DFT results

DFT-HSE06 run on Ba4HfTi3O12 (space group I4mm) finished: ρ_calc = 6.69 g cm⁻³, energy relative to competing phases = 8 meV atom⁻¹
r²SCAN+rVV10 run on Ba5Sb2O2 (space group P4/mmm) (remark: without LO-TO splitting) finished: ω_max(Γ) = 359 cm⁻¹
DFT-r2SCAN run on RuBe4 (space group Cmcm), (110) face finished: E_surf = 2.37 J/m^2
DFT-r2SCAN run on Ti4V3 (space group P21/m) finished: net spin moment = 0.00 μ_B/atom
r²SCAN+U run on La5Mo2O12 (space group C2) (remark: without scattering by spins) finished: a-axis lattice thermal conductivity κ_lat at room temperature (r2SCAN+U, phonon BTE) = 3.86 W m-1 K-1, r2SCAN+U phonon thermal conductivity in the b direction at room temperature from the Boltzmann transport equation = 4.61 W m-1 K-1, r²SCAN+U Boltzmann transport lattice thermal conductivity κ_lat along [001] at room temperature = 3.95 W m-1 K-1, phonon thermal conductivity κ_ph in the direction where it is highest, from the Boltzmann equation with r2SCAN+U at room temperature = 4.89 W m-1 K-1, r2SCAN+U BTE mean phonon thermal conductivity at room temperature neglecting phonon-isotope scattering = 4.24 W m-1 K-1
DFT-r2SCAN run on Tb3RhGe3 (space group C2/m) finished: K_0 = 95 GPa
DFT-r2SCAN run on strontium lutetium oxide (space group Pnma) finished: ρ_calc = 8.49 g cm⁻³, energy relative to competing phases = -27 meV atom⁻¹, cohesive energy = 6.71 eV per atom
vdW-DF-cx run on Sn5Se6 (space group C2/m) finished: V/N = 26.9 Å³ per atom